{"compound": "trigonal BaSr2Cd6N6", "space_group": "#162", "method": "r2SCAN", "E_mix (ref. SrCd2N2 and BaCd2N2, both P-3m1) [meV/atom]": 9.059}
{"compound": "triclinic In5Al2Sb7", "space_group": "#1", "system": "neutral Sb-on-In antisite (site 2 of 3), 42 atoms per supercell, pure elements as reference", "method": "PET-OMat-S+D3(BJ) (machine-learned potential)", "formation energy E_f [eV]": 1.29}
{"compound": "orthorhombic CsHg2GaTe4(001) surface", "space_group": "#23", "system": "18.9 Å slab", "method": "PBEsol+D3(BJ)", "E_vac − E_VBM [eV]": 5.29}
{"compound": "tetragonal Ta3Mo(100) surface", "space_group": "#129", "system": "9.7 Å slab", "method": "r2SCAN", "work function φ [eV]": 3.80}
{"compound": "tetragonal MgHf2Zr", "space_group": "#99", "method": "PET-OMAD-S (machine-learned potential)", "B0 [GPa]": 76}
{"compound": "monoclinic TaV3N3", "space_group": "#12", "method": "PET-OMat-S (machine-learned potential)", "volume per atom [Å^3/atom]": 10.2}
{"compound": "sphalerite (ZnS)", "method": "PBEsol", "calculated widest band gap in the vicinity of the Fermi level [eV]": 2.074, "calculated HOMO-LUMO gap [eV]": 2.074, "experimental value": "band gap 3.6 eV (sphalerite)"}
{"compound": "orthorhombic ordered Cd0.5Zn0.5Se(100) surface", "space_group": "#31", "system": "4.1 Å slab", "method": "HSE06", "specific surface energy [J m-2]": 0.23}
{"compound": "rhombohedral ordered In0.75Ga0.25P0.25Sb0.75", "space_group": "#160", "method": "HSE06", "DOS near EF (about ±0.2 eV) [states/eV per atom]": 0.022}
{"compound": "hexagonal La3TiBi5", "space_group": "#193", "system": "K-on-La substitution, 1 out of 12", "method": "HSE12", "remark": "doubtful", "DOS near EF (about ±0.4 eV) [states/eV per atom]": 0.279}
{"compound": "monoclinic ordered Ge2.5Si4.5C", "space_group": "#8", "system": "Ga-on-Si substitution (site 6 of 9), 1 out of 27", "method": "optB88-vdW", "calculated HOMO-LUMO gap [eV]": 0.000}
{"compound": "tetragonal RbNa2TaSe4", "space_group": "#121", "method": "r²SCAN+D3(BJ)", "volume per atom [Å^3/atom]": 30.8}
{"compound": "monoclinic BaPt3", "space_group": "#12", "method": "HSE06", "DOS near EF (about ±0.4 eV) [states/eV per atom]": 0.425}
{"compound": "rhombohedral Zr2C(11-20) surface", "space_group": "#166", "system": "8.3 Å slab", "method": "LDA", "DOS near EF (about ±0.2 eV) [states/eV per atom]": 0.887}
{"compound": "hexagonal Sc3Ir2CoSn3", "space_group": "#189", "system": "neutral Sc-site vacancy, supercell of 27 atoms", "method": "r2SCAN", "average outward displacement of the defect's nearest neighbors [Å]": -0.034, "maximum host-atom displacement [Å]": 0.224}
{"compound": "monoclinic BaSe2O5", "space_group": "#15", "method": "r²SCAN+D4", "calculated widest band gap in the vicinity of the Fermi level [eV]": 3.455, "calculated HOMO-LUMO gap [eV]": 3.455}
{"compound": "tetragonal Sc2RuZn2", "space_group": "#139", "method": "r2SCAN", "cell parameter a [Å]": 3.233, "c [Å]": 16.21, "density ρ [g/cm^3]": 6.308, "⟨dNN⟩ [Å]": 2.694, "separation of the closest pair of atoms [Å]": 2.621}
{"compound": "Ti3Mo2Co", "space_group": "P4/mmm", "method": "optB88-vdW", "magnetic moment per atom [μB/atom]": 0.03}
{"compound": "tetragonal Hf2TiInN", "space_group": "#123", "system": "neutral In-on-Ti antisite, 30 atoms per supercell, pure elements as reference", "method": "MACE-MPA-0+D3(BJ) (machine-learned potential)", "formation energy E_f [eV]": 1.98}
{"compound": "In3Al3PSb5", "space_group": "P3m1", "system": "neutral P-on-Al antisite (site 2 of 3), 36-atom cell, from the pure elements", "method": "SevenNet-l3i5 (machine-learned potential)", "formation energy E_f [eV]": 1.08}
{"compound": "orthorhombic ScGe2(001) surface", "space_group": "#63", "system": "5.7 Å slab", "method": "BEEF-vdW", "work function φ [eV]": 4.07}
{"compound": "monoclinic Ba2Si3O8(001) surface", "space_group": "#14", "system": "13.9 Å slab", "method": "HSE06", "calculated Eg^dir [eV]": 2.511}
{"compound": "orthorhombic Zn6S5Se", "space_group": "#21", "system": "neutral Se self-interstitial, 24 atoms per supercell, pure elements as reference", "method": "HSE06", "formation energy E_f [eV]": 2.80}
{"compound": "RbTlAu2I4", "space_group": "I222", "system": "(010) surface, 8.5 Å film", "method": "SCAN+rVV10", "E_vac − E_VBM [eV]": 5.98}
{"compound": "monoclinic WAl4", "space_group": "#8", "system": "In-on-Al substitution (site 2 of 7), 1 out of 24", "method": "r2SCAN", "cell parameter a [Å]": 5.252, "lattice parameter b [Å]": 17.78, "c [Å]": 5.251, "mean dopant–neighbour distance over the 13 closest atoms [Å]": 2.947, "lattice volume change on a per-atom basis [%]": 1.563}
{"compound": "Lu3TaO7", "space_group": "C2221", "system": "La substituting for Lu (7-fold site), 1 in 12", "method": "r2SCAN", "energy of substitution [eV]": 0.50}
{"compound": "orthorhombic Cs2P3", "space_group": "#69", "method": "r2SCAN", "calculated band gap Eg [eV]": 1.08}
{"compound": "orthorhombic VIr2Al8", "space_group": "#71", "method": "r²SCAN+SOC", "DOS near EF (about ±0.4 eV) [states/eV per atom]": 0.177}
{"compound": "TiVZn4", "space_group": "P4/mmm", "system": "(110) surface, 5.8 Å film", "method": "PBEsol+DMFT", "largest lasting magnetic moment of any d shell in the paramagnetic regime [μB]": 0.930, "largest instantaneous d-shell magnetic moment [μB]": 2.253, "quasiparticle mass enhancement": 1.625}
{"compound": "TaCrMo4C4", "space_group": "P2/m", "method": "HSE06", "DOS near EF (about ±0.4 eV) [states/eV per atom]": 0.385, "spin polarisation of the electronic states near the Fermi level [%]": 2.20, "maximum local spin moment [μB]": 2.517}
{"compound": "tetragonal Ta2Nb2Mn", "space_group": "#139", "method": "HISS", "calculated band gap Eg [eV]": 0.00}
{"compound": "monoclinic CaWO4", "space_group": "#15", "system": "Ba-on-Ca substitution, 1 out of 4", "method": "BEEF-vdW", "energy of substitution [eV]": 0.32}